Simulation summary

Be4TeS3 [P-43m, No. 215] was studied in rSCAN, where its ΔE_mix vs. F-43m BeTe and F-43m BeS equals 91.79 meV/atom.